- Mg2Si (P-62m), (10-10) surface, 18.2 Å film: DFT-PBEsol density of states within about 0.2 eV of the Fermi energy 0.252 states/eV per atom
- HfZrN2 (Pmmn), (100) surface, 14.1 Å film: DFT-HSE06 density of states within about 0.2 eV of the Fermi energy 0.272 states/eV per atom
- ZrAg$_2$In (P4mm): DFT-r2SCAN density of states within about 0.2 eV of the Fermi energy 0.552 states/eV per atom, Fermi velocity averaged over the Fermi surface 5.171 10⁵ m/s
- ordered CoGa$_{0.5}$Al$_{0.5}$, film with its surfaces parallel to the (110) planes, ~8 Å thick, outermost Al replaced by Mn: DFT-PBEsol density of states within about 0.2 eV of the Fermi energy 0.944 states/eV per atom, spin polarisation near the Fermi level 22.25 %, maximum atom-resolved spin moment 3.134 μB